a free-standing (101) film of 8 cation layers cut from polar orthorhombic (Pca21) HfO2 (polar axis c, with 1 H2O taken up on each face per 36 Å² cell) was studied in r2SCAN on r2SCAN+rVV10 geometries (remark: the same calculation in r2SCAN+rVV10 missed its lab check; includes the effect of the field from its faces' net charge; it may have no barrier to the lower form; only metastable), where its integral adsorption energy per H2O, starting from the uncovered film (negative for exothermic uptake) equals -2.454 eV.
Within LDA on r2SCAN+rVV10 geometries, a freestanding (001)-oriented ZrO2 thin film 6 cation layers thick, cut from the ferroelectric orthorhombic Pca2_1 phase (27 Å² surface cell, each face with 1 O replaced at 2 F per O, polar along [001], faces identified by polarization as cut) (remark: not checked against measurements; the film left that phase as it relaxed, and what it became depends on the search; rough, as the bare film leaves this phase) is found to have a ΔE per O → 2 F exchange vs. the bare slab (HF in, H2O out, negative if favorable) of -3.380 eV.